amorphous mixed oxide of indium, gallium and zinc in the atomic proportions 2:2:1, In atom (neighbours O at 2.12, 2.16, 2.16 and 2.18 Å; H at 1.75 Å; nearest metal Ga at 3.24 Å; 1.75 Å from the defect) at interstitial H (charge -1; as H on metal; nearest metals In at 1.7 Å, Ga at 2.5 Å, Ga at 2.6 Å, Zn at 3.2 Å and Ga at 3.3 Å) / r2SCAN (remark: not checked against measurements; a learned potential made the glass; usually not the lowest form at this charge; includes a lasting rearrangement of the glass; without the cell's charged background, about 0.2 eV higher per unit of positive charge; with the core hole its sign may differ) / ΔE_B(In 1s, initial state) with respect to the pristine-film In average: -0.26 eV / In 1s binding energy shift in the initial-state approximation, relative to the same atom without the defect: -0.37 eV
oxygen vacancy near the a-Al2O3/a-In3GaZn2O8 interface, at a depth of 1.4 Å in amorphous Al2O3 from interface 2, 3-fold coordinated by Al, E_F = E_VBM of a-In3GaZn2O8, relative to molecular O2 / HISS (remark: one site in one model; includes a wider rearrangement of the stack; not converged with the cell's size; not checked against measurements) / ΔE_f, charge state +1: 3.71 eV
Rh(CH2CHCH2)(CO)2_ad → Rh(CH2CHCH)(CO)2_ad + H_ad on RhSi(011) (MnP-type, Si-terminated, axes b < a < c) / r2SCAN+rVV10//rev-vdW-DF2 (remark: the same calculation in rev-vdW-DF2 missed its lab check; a lower path, on which other bonds change too, may exist) / barrier height from the adsorbed reactant to the transition state: 1.46 eV / E_a,app (from the gas-phase reactant): -1.69 eV
aqueous equilibrium [Sb(OH)3] + NO3⁻ + H⁺ ⇌ [Sb(NO3)(OH)2(H2O)], ligand, in any protonation state: nitrate / r2SCAN-D4/SMD//B3LYP-D4 with 12 explicit outer waters (remark: not checked against measurements, and ωB97M-V/SMD's mean absolute error on binding constants is 1.8 log units) / common logarithm of the reaction equilibrium constant at 25 °C: -2.4
lanthanum- and silicon-doped Pca2_1 Hf0.5Zr0.5O2 with the two dopants on 6.25% and 3.12% of the cation sites respectively and 1.56% of the O sites vacant for charge compensation, mechanically free, single Zr15Hf14La2SiO63 SQS, monodomain, long axis as 1, polarization as 3, sign of P taken from the fluorite reference / PBEsol (remark: not checked against measurements) / elastic stiffness C11: 320 GPa / elastic stiffness C22: 337 GPa / elastic stiffness C33: 334 GPa / elastic stiffness C23: 124 GPa / elastic stiffness C13: 114 GPa / elastic stiffness C12: 127 GPa
ordered In0.125Al0.875N [Cm, No. 8], Ca_In center, chemically ordered alloy / DD-RSH-CAM (remark: a lower state may be missing; a further charge may be stable; this method missed its lab check) / upper limit of the stable charge-state range: 2 e / lower limit of the stable charge states: -1 e
uncovered (110) face of molybdenum, O atom (bonded to H and C, and to 2 Mo of the surface) of intact adsorbed iPrOH, adsorbate coverage of 0.89 per nm² / RPBE ΔSCF on r2SCAN+rVV10 geometries / O 1s binding energy (referenced to the Fermi level, calibrated to one measured line): 533.68 eV
amorphous mixed oxide of indium, gallium and zinc in the atomic proportions 2:3:1, Ga atom (neighbours O at 1.89, 1.90, 1.90 and 2.00 Å; H at 1.69 Å; nearest metal Ga at 2.87 Å; 1.69 Å from the defect) at an O vacancy holding one H (charge -1; as H on metal; the missing O was bonded to 1 In and 2 Ga; nearest metals Ga at 2.0 Å, In at 2.1 Å, Ga at 2.2 Å, Ga at 2.6 Å and Ga at 3.4 Å) / r2SCAN ΔSCF (remark: not checked against measurements; a learned potential made the glass; it may ionize in a larger cell; metals trap two of the electrons, and in HSE06 such forms are almost never as stable as charge +1; without the cell's charged background, about 0.2 eV higher per unit of positive charge) / Ga 2p XPS binding energy shift vs. the mean over Ga atoms in the defect-free film: -0.19 eV